DFT results

At the PBE+U level, CsMn3P5O19 [Cm] shows a magnetic moment of 0.32 μB/atom.
At the PBE level, ordered Zr0.5Ti0.5S2 [I-4m2] (+2% biaxial strain in the (110) plane) shows a theoretical band gap of 0.00 eV.
At the rev-vdW-DF2+U level, NbV3O8 [Cmmm] shows a magnetic moment of 0.33 μB/atom.
According to PBE, YZnIn [Imma] (-1.5% uniaxial strain along [010]) has a density of states within about 0.2 eV of the Fermi level of 0.844 states/eV per atom, an energy relative to the unstrained cell of 1.847 meV/atom and a uniaxial stress, positive in tension of -1.528 GPa.
According to SCAN, a sheet of SnSiS2Se2 (remark: doubtful) has an ionization potential of 5.92 eV.
According to SevenNet-0 (machine-learned potential), GeSi2 [P-3m1] (+2% biaxial strain in the (0001) plane) has a volume of 21.9 Å³/atom.
According to LDA, L12 Ni3Pt has a bulk modulus of 264 GPa.
According to PBEsol, FeCo2Pt [P2/m] has a magnetic moment of 1.60 μB/atom.
According to rev-vdW-DF2, SbBAs2 [P3m1] has a theoretical band gap of 0.00 eV.
At the revPBE level, MnMo3P4 [P-6m2] (at 7.5 GPa) shows a density of states within about 0.2 eV of the Fermi level of 0.468 states/eV per atom, a largest spin moment on one atom of 0.001 μB and a spin polarisation near the Fermi level of 7.31 %.
At the PBE level, an isolated sheet of InTe shows an ionization potential of 5.03 eV.
At the PBEsol level, ZrNb4C2N3 [R3m] (-0.8% biaxial strain in the (0001) plane) shows a lattice constant a of 3.118 Å, a lattice constant c of 38.85 Å, a density of 8.056 g/cm³, a mean distance to the nearest neighbour of 2.195 Å, a shortest distance from Nb to its first shell of neighbours of 2.172 Å and a longest distance from Nb to its first shell of neighbours of 2.245 Å.
At the PBEsol level, ordered AlAs0.5Sb0.5 [P3m1] (+1% biaxial strain in the (0001) plane) shows a strain normal to the (0001) plane of -0.480 %.
According to HSE03, an isolated sheet of In3SbSe6 (on the lattice of Bi3SbSe6) has a theoretical smallest direct gap of 1.572 eV.
According to SevenNet-0 (machine-learned potential), CuCo2O3 [I4/mmm] (remark: not the ground state; doubtful: it relaxed to a cell whose proportions differ from the given one's by over 8%) has a shear modulus (Hill average) of 30.53 GPa, a Young's modulus (Hill average) of 86.37 GPa, an elastic constant C11 of 293.8 GPa, an elastic constant C12 of 181.1 GPa, an elastic constant C13 of 137.3 GPa and an elastic constant C33 of 155.5 GPa.
At the PET-OMat-S+D3(BJ) (machine-learned potential) level, WMo3S8 [P63/mmc] shows a bulk modulus of 61 GPa.